PBE predicts that AlLu2Y3O9 [P31m] has a mean electron effective mass of 0.44 electron masses.
RPBE gives the (11-20) surface plane of Cd2AsCl [P3m1] (4.5 Å film) an ionization potential of 5.30 eV.